Calculated properties

Cu2Sr2S3 in C2/m
functional: HSE
calculated smallest direct band-gap energy Eg,dir: 2.39 eV
calculated band gap including spin-orbit coupling: 2.39 eV

MnNa3Sb2Se6 in C2/m
functional: r²SCAN
electronic DOS at the Fermi energy: 0.48 per eV per atom

PaSc3K3S8 in R-3m
functional: r²SCAN+rVV10
average electron effective mass: 0.99 m_0

BaAu2InSn in I-4m2
functional: r²SCAN
shear modulus of elasticity: 23.2 GPa
elastic modulus: 62.0 GPa
transverse contraction ratio: 0.34
volumetric mass density: 9.67 g cm⁻³
K: 63.1 GPa
elastic anisotropy index Aᵁ: 0.89